According to LDA, a neutral Al-on-Co antisite in Al$_3$AgCo$_2$ (P4/mmm, #123) (supercell size: 24 atoms) has an electronic density of states near the Fermi level (within about 0.4 eV) of 0.467 states/eV per atom, a spin polarization near E$_F$ of 0.15 %, a total magnetization of the cell of 0.143 Bohr magnetons and a highest spin magnetic moment among all atomic sites of 0.038 Bohr magnetons.
According to r2SCAN, the (001) KBr$_3$ surface (P$\bar{1}$, #2) (14.0 Å thick film) (remark: doubtful: it includes the strain energy of another functional's geometry) has a surface formation energy of 0.10 J m⁻².
According to PBEsol, PdGa3Sn (P21/m) has a V/N of 18.3 Å³/atom.
According to PBEsol+DMFT, Pb substituting for Al in CrAlF6 (R-3) (1 in 4) has a maximum long-time d-shell magnetic moment in the paramagnetic phase of 2.943 Bohr magnetons and a largest instantaneous d-electron local moment of 3.030 Bohr magnetons.